Simulation summary

monoclinic CuAg<sub>2</sub>C<sub>3</sub>N<sub>3</sub>S<sub>3</sub> [Cm], +3.6% biaxial strain parallel to (001), zero out-of-plane strain by BEEF-vdW => E<sub>strain</sub> 6.288 meV per atom, mean in-plane stress σ<sub>∥</sub> (positive = tensile) 1.280 GPa
tetragonal Zr<sub>2</sub>AgAl [P4/mmm] by PBEsol => density of electronic states g(E) within roughly 0.2 eV on either side of the Fermi level 0.790 states/eV per atom, average v<sub>F</sub> 3.658 10⁵ m/s, G<sub>Hill</sub> 50.13 GPa, Hill Young's modulus E<sub>H</sub> 131.2 GPa, single-crystal elastic constant C11 150.2 GPa, single-crystal elastic constant C12 88.64 GPa
tetragonal LiZnAsO<sub>4</sub> [I-4], in the LiZnPO<sub>4</sub> lattice by r2SCAN (remark: without LO-TO splitting) => highest optical phonon frequency at Γ 840 cm^-1
tetragonal MnAu<sub>4</sub> [I4/m] by r2SCAN => formation energy -0.21 eV/atom
trigonal MgLaAuP<sub>2</sub> [P3m1] by PBE0 => calculated E<sub>gap</sub> 1.47 eV
Hf2LiGa [Fm-3m] by vdW-DF3-opt2 => formation energy -0.13 eV/atom
cubic MgScIrGe [F-43m] by PBEsol => min. optical phonon freq. at Γ (imag. as negative) 122.6 cm^-1
Ba2Ni2Pt [P-3m1] by r2SCAN => formation energy -0.31 eV/atom
chalcopyrite AgTlSe2 [I-42d] by PBEsol (remark: without LO-TO splitting) => highest optical phonon frequency at Γ 177 cm^-1
hexagonal ZrGe<sub>2</sub> [P6<sub>2</sub>22] by r2SCAN => density of electronic states g(E) within roughly 0.2 eV on either side of the Fermi level 0.388 states/eV per atom
trigonal RbScSnBr<sub>6</sub> [P312] by MACE-MPA-0 (machine-learned potential) (remark: without LO-TO splitting) => highest optical phonon frequency at Γ 232 cm^-1
monoclinic Cu<sub>2</sub>Ga<sub>2</sub>TeS<sub>3</sub> [C2] by HSE06 => formation energy -0.62 eV/atom
orthorhombic ZrSi<sub>2</sub>C<sub>3</sub> [Pmm2] by PBEsol => atomic volume 12.1 Å3/atom
orthorhombic Tl<sub>2</sub>H<sub>2</sub>I<sub>3</sub>Br [Fmm2], biaxially strained by -1% in the (001) plane by PBEsol (remark: without LO-TO splitting) => highest optical phonon frequency at Γ 1117 cm^-1
tetragonal FeRh<sub>2</sub>In [P4/mmm], under 6 GPa by HSE06 (remark: without LO-TO splitting) => highest optical phonon frequency at Γ 272 cm^-1
insizwaite (PtBi<sub>2</sub>) by HISS => density of electronic states g(E) within roughly 0.4 eV on either side of the Fermi level 0.237 states/eV per atom
ZnGaAsS [R3m] by r2SCAN => atomic volume 21.3 Å3/atom
TiRu2PtAl2 [Cmmm] by optPBE-vdW => bulk modulus 201 GPa
Ca2VO3 [C2/m] by HSE06 => maximum atom-resolved spin moment 2.392 μB
trigonal Hf<sub>6</sub>N<sub>2</sub>O [P-31m], in the Ti<sub>6</sub>N<sub>2</sub>O lattice by PBEsol => intrinsic resistivity at 300 K 35.1 micro-ohm cm
tetragonal InGa<sub>3</sub>P<sub>2</sub>Sb<sub>2</sub> [P-4m2], biaxially strained by -3% in the (001) plane by LDA => atomic volume 24.1 Å3/atom
tetragonal WIr<sub>4</sub>Al<sub>3</sub> [P4/mmm] by PET-OMat-S (machine-learned potential) => G<sub>Hill</sub> 138.5 GPa, Hill Young's modulus E<sub>H</sub> 351.1 GPa, single-crystal elastic constant C11 478.5 GPa, single-crystal elastic constant C12 112.0 GPa, single-crystal elastic constant C13 187.8 GPa, single-crystal elastic constant C33 342.3 GPa
orthorhombic ordered Sc<sub>0.75</sub>Al<sub>0.25</sub>N [Amm2] by HSE06 => mass density 3.282 g/cm^3, mean nearest-neighbour distance 1.995 Å, lattice constant a 3.397 Å, lattice parameter b 8.210 Å, c-axis lattice parameter 7.904 Å, mean separation ⟨d⟩ between aluminum and its 4 closest neighbors 1.946 Å
tetragonal CaLa<sub>2</sub>CSn [P4/mmm] by r2SCAN => lattice constant a 5.208 Å, c-axis lattice parameter 5.053 Å, mass density 5.436 g/cm^3, mean nearest-neighbour distance 2.778 Å, mean separation ⟨d⟩ between calcium and its 2 closest neighbors 2.526 Å
orthorhombic Ca<sub>2</sub>FeO<sub>3</sub> [Immm] by PBEsol => formation energy -2.39 eV/atom
cubic TiV<sub>4</sub>W [F-43m], biaxially strained by +1% in the (001) plane by TM => density of electronic states g(E) within roughly 0.2 eV on either side of the Fermi level 1.589 states/eV per atom, E<sub>strain</sub> 1.693 meV per atom, mean in-plane stress σ<sub>∥</sub> (positive = tensile) 2.118 GPa
Mn2CoSn3 [Cmmm] by HSE06 => net magnetic moment μ 1.59 μ_B/atom
CdTa2O6 [Imm2] by AM05 => calculated E<sub>gap</sub> 2.57 eV
tetragonal MoCuAl<sub>2</sub> [P4/mmm] by PBEsol+DMFT => largest paramagnetic-state d-shell local moment at long times 0.351 μB, largest unscreened (instantaneous) d-shell local moment 1.717 μB, ratio of the quasiparticle effective mass to the band mass 1.313
AgZnAsO4 [I-4], -0.75% biaxial strain in the (001) plane by r2SCAN => ε(0) 7.6
rhombohedral In<sub>6</sub>AlN<sub>7</sub> [R3m] by r2SCAN (remark: without LO-TO splitting) => highest optical phonon frequency at Γ 763 cm^-1
monoclinic InGaAlP<sub>3</sub> [Cm] by PET-OMAD-S+D3(BJ) (machine-learned potential) => atomic volume 21.3 Å3/atom